First-principles data

Crystal, System, Functional, Remark, Bulk-referenced electron affinity (average of the two surfaces) [eV]
a free-standing (112) film of 8 cation layers cut from tetragonal (P42/nmc) ZrO2, "indexed on a 3.6 × 3.6 × 5.2 Å cell, with 3 H2O taken up on each face per 37 Å² cell", r2SCAN+rVV10, not checked against measurements; it may have no barrier to the lower form; some molecules are loosely bound and turn easily; sensitive to the arrangement of H; only metastable; the k-mesh can miss a band edge, 2.65
freestanding (101)-oriented monoclinic HfO2 (P21/c) thin film with a thickness of 8 cation layers, H2O uptake: 2 per 41 Å² per face, one-shot HSE06 on r2SCAN+rVV10 orbitals and geometries, not checked against measurements; sensitive to the arrangement of H; the k-mesh can miss a band edge, 2.08
freestanding (100)-oriented monoclinic Hf0.5Zr0.5O2 (P21/c) thin film with a thickness of 6 cation layers, "alternating planes of hafnium and zirconium, uptake of 2 HF per 27 Å² cell on each face", r2SCAN+rVV10, not checked against measurements; sensitive to the arrangement of H; the k-mesh can miss a band edge, 3.67